When Ba2O6RuSc (space group Fm-3m) (at 300 K) is calculated with r2SCAN, the 100 × F<sub>cubic</sub>/F<sub>harmonic</sub> at classical thermal displacements is 16, the percentage contribution of four-phonon processes to the scattering of heat-carrying phonons is 5 and the tunnelling contribution as a percentage of thermal conductivity is 3.
We ran r2SCAN on the zirconium aluminum carbide Zr<sub>3</sub>Al<sub>4</sub>C<sub>6</sub> (space group R-3m, #166) (evaluated at temperature T = 300 K) and found that its 100 × F<sub>cubic</sub>/F<sub>harmonic</sub> at classical thermal displacements is 12, its percentage contribution of four-phonon processes to the scattering of heat-carrying phonons is 3 and its tunnelling contribution as a percentage of thermal conductivity is 1.
We ran r2SCAN on Ca<sub>3</sub>GeO (space group Pnma, #62) (evaluated at temperature T = 300 K) and found that its 100 × F<sub>cubic</sub>/F<sub>harmonic</sub> at classical thermal displacements is 15, its percentage contribution of four-phonon processes to the scattering of heat-carrying phonons is 15 and its tunnelling contribution as a percentage of thermal conductivity is 15.
We ran r²SCAN+U on Sr3Mn2FeO9 (space group P-3m1) (at 300 K) and found that its 100 × F<sub>cubic</sub>/F<sub>harmonic</sub> at classical thermal displacements is 18, its percentage contribution of four-phonon processes to the scattering of heat-carrying phonons is 11 and its tunnelling contribution as a percentage of thermal conductivity is 12.
When intermetallic Cr<sub>2</sub>Al (space group I4/mmm, #139) (evaluated at temperature T = 300 K) is calculated with r2SCAN, the 100 × F<sub>cubic</sub>/F<sub>harmonic</sub> at classical thermal displacements is 11, the percentage contribution of four-phonon processes to the scattering of heat-carrying phonons is 7 and the tunnelling contribution as a percentage of thermal conductivity is 0.00.
When ordered GaSb<sub>0.75</sub>As<sub>0.25</sub> (space group P-43m, #215) (evaluated at temperature T = 300 K) is calculated with r²SCAN+rVV10, the 100 × F<sub>cubic</sub>/F<sub>harmonic</sub> at classical thermal displacements is 17, the percentage contribution of four-phonon processes to the scattering of heat-carrying phonons is 14 and the tunnelling contribution as a percentage of thermal conductivity is 1.
When the rubidium yttrium oxide RbYO<sub>2</sub> (space group R-3m, #166) (evaluated at temperature T = 600 K) is calculated with r2SCAN, the 100 × F<sub>cubic</sub>/F<sub>harmonic</sub> at classical thermal displacements is 25, the percentage contribution of four-phonon processes to the scattering of heat-carrying phonons is 20 and the tunnelling contribution as a percentage of thermal conductivity is 6.
When jadeite (NaAlSi<sub>2</sub>O<sub>6</sub>) (evaluated at temperature T = 600 K) is calculated with r2SCAN, the 100 × F<sub>cubic</sub>/F<sub>harmonic</sub> at classical thermal displacements is 18, the percentage contribution of four-phonon processes to the scattering of heat-carrying phonons is 16 and the tunnelling contribution as a percentage of thermal conductivity is 22.